DFT results

bare Ta(110), bis(ethylcyclopentadienyl)ruthenium adsorbed, 1.23 nm² cell
functional: r2SCAN+rVV10
remark: the adsorbed molecule has a nearly broken bond
minimum interatomic distance between Ru of the adsorbed molecule and Ta of the substrate surface: 2.58 Å
minimum interatomic distance between C of the adsorbed molecule and Ta of the substrate surface: 2.22 Å
maximum adsorption-induced Ru–C bond stretching in the molecule: 110 %
q_Bader of the adsorbed molecule: -2.65 e